DFT results

Compound & Case & Method & Remark & Result \\
\hline
amorphous SiO$_2$ surface with 4.1 OH groups per nm² & band of the O-H stretch of hydrogen-bonded OH bonded to Si (the 3rd highest in wavenumber of 3 such; one mode per cell) at the reacting site after the step O-H* + SiMe3(OMe) → O-SiMe2(OMe)* + CH4, 1.5 nm² surface cell & rev-vdW-DF2 & one small patch, and a learned potential made the glass; the product may have lower forms & bond length averaged over the stretching bonds 1.005 Å \\
amorphous In-Zn-O with In:Zn = 1:2 & O atom (neighbours Zn at 1.97 Å (which has 4 O), Zn at 2.02 Å (4 O), Zn at 2.12 Å (5 O), In at 2.44 Å (6 O)), no defects, quench #3, broadening = 1 eV, energy calibrated to expt. ZnO peak & r2SCAN with half a core hole & such values missed their lab check; a learned potential made the glass & O K-edge absorption onset at a cross section of 0.25 Mb 531.10 eV; spectral centroid E$_c$ of the oxygen K-edge absorption in the range 528 to 548 eV 538.27 eV; location of the 1st of 4 maxima in the O K-edge absorption cross-section 533.3 eV; O K-edge absorption peak energy (2nd of 4 peaks) 534.8 eV; O K-edge photoabsorption peak location (no. 3 of 4) 538.4 eV; oxygen K-edge absorption peak energy (4th of 4 peaks) 546.9 eV \\
gas-phase protolysis Pt(MeCp)(CH3)3 + CH3CH2OH → Pt(CH3CH2O)(MeCp)(CH3)2 + CH4 & - & transition-state theory with Eckart tunneling on ωB97M-V//ωB97X-D3(BJ) & this method missed its lab check on rates & common logarithm of the limiting high-pressure reaction probability per collision at 100 °C -30.4; common logarithm of the limiting high-pressure reaction probability per collision at 200 °C -25.3; common logarithm of the limiting high-pressure reaction probability per collision at 300 °C -21.9; common logarithm of the limiting high-pressure reaction probability per collision at 400 °C -19.5 \\
rearranged form of bare monoclinic ZrO2(001), after adsorbing 8.4 HF per nm² & removal of one surface atom as ZrF4(g), 1.07 nm² cell & RPBE//r2SCAN+rVV10 & not checked against measurements; a rebuilt layer, which a real surface needn't reach; an upper bound & energy cost of removal at the easiest site found, with any ligands abstracted from the surface 0.94 eV \\
a Si vacancy near the interface of SiO2 on 4H-SiC(11-20) & 3.8 Å into the 4H-SiC from interface 1, at a site bonded to 4 C & HISS & one site in one model; the same calculation in HSE06 missed its lab check & effective U for charge state -2 0.48 eV; effective U for charge state -3 0.60 eV \\
gas-phase dissociative ionization e⁻ + Nb(O)Et3 → Nb(O)Et2⁺ + C2H5 + 2 e⁻ & - & r2SCAN-D4//ωB97X-D3(BJ) & not checked against measurements & reaction threshold energy from thermochemistry at 0 K 8.86 eV \\
hydroxylated (-111)-oriented monoclinic HfO$_2$ surface with 2.3 × 10¹⁴ terminal and 2.3 × 10¹⁴ bridging OH per cm² & band of the C-H stretch of CH2 bonded to Al and C (the lower in wavenumber of 2 such; one mode per cell) at the reacting site after the step O-H* + AlEt3 → O-AlEt2* + C2H6, 1.3 nm² surface cell & PBEsol & the product may have lower forms & bond length averaged over the stretching bonds 1.116 Å \\
Ru(0001), with a quarter layer of O in hcp hollows (2×2) & C atom (in a molecule with no bond to the surface; bonded to 3 H and Si; C-Si 1.87 Å) of intact adsorbed SiMe3(OEt), coverage 0.99 per nm² & RPBE ΔSCF on r2SCAN+rVV10 geometries & not checked against measurements & core-level C 1s binding-energy shift (relative to C bonded to 3 H and Si in gaseous SiMe3(OEt), 1.86 Å from its heavy neighbour, after adding the adsorbate-free surface's work function) -0.89 eV \\